When N on C's site with added H near the interface of nitrided SiO2 on the polar faces of 4H-SiC (1.4 Å into the 4H-SiC from interface 1, the Si face, (0001), of 4H-SiC against nitrided SiO2) is calculated with DFT (r2SCAN) (remark: one site in one model; its depth differs with its charge; not checked against measurements), the reaction energy ΔE for passivation with H2 molecules as the atom reservoir (ΔE < 0 if exothermic, EF at midgap in 4H-SiC) is 0.83 eV.